Nb7TaP8 in Cmm2, #35, neutral Nb vacancy (V_Nb) (site 1 of 4), 32-atom supercell, elemental reference states by GGA-PBEsol => energy of formation 4.85 eV
mercuric oxide in C2/c, #15, neutral O vacancy (V_O), Hg-rich environment, 36 atoms per supercell by DFT-LDA (remark: doubtful: it includes the strain energy of another functional's geometry) => energy of formation 0.53 eV
Mg2CaS3 in Immm, #71, neutral Mg vacancy (V_Mg), 30-atom supercell, elemental reference states by DFT-LDA (remark: doubtful: it includes the strain energy of another functional's geometry) => energy of formation 5.72 eV
Pd3PtCa2Si4 in P-4m2, #115, neutral Ca-on-Pd antisite (Ca_Pd) (4-fold site), 40-atom supercell, elemental reference states by r²SCAN => energy of formation 1.85 eV
AlIrFeNb in F-43m, #216, neutral Ir-on-Nb antisite (Ir_Nb), 32-atom supercell, elemental reference states by SevenNet-l3i5 (machine-learned potential) => energy of formation 1.47 eV
Al3GaN2As2 in P3m1, #156, neutral As vacancy (V_As) (next to 4 Al), 32-atom supercell, elemental reference states by GGA-PBEsol => energy of formation 1.62 eV
Ti5Ge3N in P6_3/mcm, #193, neutral interstitial O (O_i), 36-atom supercell, elemental reference states by MACE-MPA-0 (machine-learned potential) => energy of formation -1.58 eV
InY5Se4 in I4/m, #87, neutral Y vacancy (V_Y) (next to 1 In and 5 Se), 30-atom supercell, elemental reference states by SevenNet-0 (machine-learned potential) => energy of formation 1.27 eV
Ir3Nb2Mg in P4/mmm, #123, neutral Nb-on-Mg antisite (Nb_Mg), 24-atom supercell, elemental reference states by HSE (remark: doubtful: it includes the strain energy of another functional's geometry) => energy of formation -0.41 eV
IrBiO4 in P-1, neutral Ir-on-Bi antisite, 36-atom cell, from the pure elements by PET-OMat-S (machine-learned potential) => energy of formation 2.93 eV
CoTeBr in C2/m, #12, neutral Co interstitial (Co_i), 36-atom supercell, elemental reference states by PET-OMat-S (machine-learned potential) (remark: doubtful: it includes the strain energy of another functional's geometry) => energy of formation 1.42 eV
Sc5As4Se in Immm, #71, neutral interstitial O (O_i), 30-atom supercell, elemental reference states by MACE-MPA-0 (machine-learned potential) => energy of formation -2.00 eV
AlZnLa in Imm2, #44, neutral Zn-on-La antisite (Zn_La) (site 1 of 2), 24-atom supercell, elemental reference states by HSE (remark: doubtful: it includes the strain energy of another functional's geometry) => energy of formation 2.17 eV
Ru3Pt2 in I4/mmm, neutral Ru-on-Pt antisite, 25-atom cell, Pt-rich by r²SCAN => energy of formation -0.06 eV
W2HfC2 in R-3m, #166, neutral W interstitial (W_i), 35-atom supercell, elemental reference states by r²SCAN (remark: doubtful) => energy of formation 6.80 eV
Al2FeLaO6 in R3, #146, neutral Fe-on-Al antisite (Fe_Al) (site 2 of 2), 40-atom supercell, elemental reference states by r²SCAN (remark: not the ground state) => energy of formation 4.41 eV
Al2In4P5Sb in P1, #1, neutral Al-on-In antisite (Al_In) (site 4 of 4), 48-atom supercell, elemental reference states by DFT-LDA (remark: doubtful: it includes the strain energy of another functional's geometry) => energy of formation -0.56 eV
RhCuZn6 in Pmm2, neutral Rh vacancy, 32-atom cell, from the pure elements by PET-OMat-S (machine-learned potential) => energy of formation 1.56 eV
W2S2SeTe in P3m1, #156, neutral S vacancy (V_S) (site 1 of 4), 36-atom supercell, elemental reference states by r2SCAN+rVV10 => energy of formation 3.97 eV
Ba4ZnAl in P4/mmm, neutral Al interstitial, 24-atom cell, from the pure elements by MACE-MPA-0 (machine-learned potential) => energy of formation 0.52 eV
MoV3 in Fm-3m, #225, neutral Mo vacancy (Vac_Mo), V-rich environment, 32 atoms per supercell by HSE (remark: doubtful: it includes the strain energy of another functional's geometry) => energy of formation 3.30 eV
AlMoCN in P3m1, neutral Mo-on-Al antisite, 36-atom cell, from the pure elements by r²SCAN => energy of formation 1.97 eV
GaSnCsF6 in P1, #1, neutral Ga interstitial (Ga_i), 27-atom supercell, elemental reference states by N12 (remark: doubtful: it includes the strain energy of another functional's geometry) => energy of formation 2.15 eV
Al2Ga2InP5 in Cm, #8, neutral P vacancy (V_P) (next to 1 Al, 2 Ga and 1 In), 30-atom supercell, elemental reference states by GGA-PBEsol => energy of formation 3.25 eV